{"formula": "MnAuTe2", "sg": "I-42d", "xc": "r2SCAN", "formation energy [eV per atom]": -0.24}
{"formula": "AuScO2", "sg": "P63/mmc", "xc": "r2SCAN+rVV10", "formation energy [eV per atom]": -2.46}